Computed values

MeSO3H adsorbed on amorphous Al2O3 with 7.2 OH per nm², coverage 0.90 per nm², reacted: split into CH3SO3 (on Al) and H (on O), 1 O-H bond opened / rev-vdW-DF2//r²SCAN+rVV10 (remark: not checked against measurements; one small patch, and a learned potential made the glass; the surface is metastable, as it has a lower form; other products may be lower) / reactive adsorption energy from the gas (negative if exothermic): -2.00 eV